1. B2 ruthenium aluminide: PBEsol density of states within about 0.2 eV of the Fermi energy 0.772 states/eV per atom, ⟨vF⟩ 5.696 10⁵ m/s, Drude plasma energy ħω_p averaged over directions 7.848 eV, direction-averaged ρλ 5.551 10⁻¹⁶ Ω m²
2. Ta3Ru2Al (space group P4/mmm): PBEsol density of states within about 0.2 eV of the Fermi energy 0.692 states/eV per atom, modulus of rigidity (Hill average) 85.74 GPa, modulus of elasticity (Hill average) 225.4 GPa, elastic stiffness c11 403.2 GPa, elastic stiffness c12 104.4 GPa, elastic stiffness c13 141.7 GPa
3. C15 TaV2: PW91 density of states within about 0.2 eV of the Fermi energy 1.361 states/eV per atom
4. AgCuAl (space group P3m1): PBE density of states within about 0.2 eV of the Fermi energy 0.301 states/eV per atom, ⟨vF⟩ 9.273 10⁵ m/s
5. AlTiC2 (space group R-3m): r²SCAN density of states within about 0.2 eV of the Fermi energy 0.425 states/eV per atom, ⟨vF⟩ 4.860 10⁵ m/s, Drude plasma energy ħω_p averaged over directions 5.748 eV, Drude ħω_p (ab-plane component) 6.253 eV, ħω_p,c 4.572 eV, direction-averaged ρλ 8.680 10⁻¹⁶ Ω m²
6. α-tin (space group Fd-3m), under 0.5 GPa: r2SCAN+rVV10 density of states within about 0.2 eV of the Fermi energy 0.025 states/eV per atom
7. YSi2 (space group R-3m), on the lattice of CaSi2: r²SCAN density of states within about 0.2 eV of the Fermi energy 0.432 states/eV per atom, ⟨vF⟩ 5.676 10⁵ m/s, Drude plasma energy ħω_p averaged over directions 4.219 eV, ħω_p,c 3.131 eV, direction-averaged ρλ 16.89 10⁻¹⁶ Ω m², basal-plane ρλ 14.18 10⁻¹⁶ Ω m²
8. WMoN (space group I-4m2): PBE density of states within about 0.2 eV of the Fermi energy 0.640 states/eV per atom
9. Sc2C (discandium carbide) (space group P-3m1): WC density of states within about 0.2 eV of the Fermi energy 0.899 states/eV per atom, ⟨vF⟩ 2.101 10⁵ m/s
10. Hf2Al (space group I4/mcm), in the Hf2Ni lattice: r²SCAN density of states within about 0.2 eV of the Fermi energy 0.769 states/eV per atom
11. Ti2AlC MAX phase (space group P63/mmc), (0001) biaxial strain, ε = +2%: vdW-DF density of states within about 0.2 eV of the Fermi energy 0.337 states/eV per atom
12. VNbCS (space group R3m): WC density of states within about 0.2 eV of the Fermi energy 0.534 states/eV per atom, ⟨vF⟩ 3.515 10⁵ m/s
13. γ-titanium aluminide, (001) biaxial strain, ε = +1.5%: r²SCAN density of states within about 0.2 eV of the Fermi energy 0.808 states/eV per atom, ⟨vF⟩ 4.056 10⁵ m/s, Drude plasma energy ħω_p averaged over directions 4.951 eV, Drude ħω_p (ab-plane component) 5.143 eV, ħω_p,c 4.543 eV, direction-averaged ρλ 9.125 10⁻¹⁶ Ω m²
14. AlZrCN (space group R3m): revTPSS density of states within about 0.2 eV of the Fermi energy 0.048 states/eV per atom
15. AuCu3-type Pd3Mg: WC density of states within about 0.2 eV of the Fermi energy 0.920 states/eV per atom, ⟨vF⟩ 3.363 10⁵ m/s
16. NiCuSn2 (space group P-3m1): PBE density of states within about 0.2 eV of the Fermi energy 0.407 states/eV per atom, ⟨vF⟩ 8.375 10⁵ m/s
17. rocksalt scandium phosphide, under 4 GPa: PBE density of states within about 0.2 eV of the Fermi energy 0.128 states/eV per atom, Drude plasma energy ħω_p averaged over directions 3.197 eV, direction-averaged ρλ 36.07 10⁻¹⁶ Ω m²
18. hcp Mg (space group P63/mmc): r²SCAN (remark: doubtful) density of states within about 0.2 eV of the Fermi energy 0.337 states/eV per atom
19. L12 Sc3In: vdW-DF-C09 density of states within about 0.2 eV of the Fermi energy 1.763 states/eV per atom, ⟨vF⟩ 1.809 10⁵ m/s
20. gallium-I: PBE density of states within about 0.2 eV of the Fermi energy 0.219 states/eV per atom
21. D022-TiGa3 (space group I4/mmm): rev-vdW-DF2 density of states within about 0.2 eV of the Fermi energy 0.368 states/eV per atom, ⟨vF⟩ 5.448 10⁵ m/s
22. TiTa2N3 (space group P-6m2): LDA density of states within about 0.2 eV of the Fermi energy 0.414 states/eV per atom
23. YLi5 (space group P6/mmm): PBE density of states within about 0.2 eV of the Fermi energy 0.837 states/eV per atom
24. B2 IrAl (space group Pm-3m), -1.5% biaxial strain in the (001) plane: r²SCAN density of states within about 0.2 eV of the Fermi energy 0.278 states/eV per atom, Drude plasma energy ħω_p averaged over directions 4.535 eV, Drude ħω_p (ab-plane component) 4.306 eV, ħω_p,c 4.960 eV, direction-averaged ρλ 18.84 10⁻¹⁶ Ω m², basal-plane ρλ 28.25 10⁻¹⁶ Ω m²